YFeCd5 (P4/mmm) by MACE-MPA-0 (machine-learned potential) (remark: not the ground state) -> volume 22.9 Å³/atom